Simulation summary

We ran GGA-PBEsol on Ga2AuAgTe4 (P1) (remark: doubtful: the cell and its end members may not have kept one structure) and found that its energy of mixing from AuGaTe2 and AgGaTe2 in the P1 structure is 7.254 meV/atom.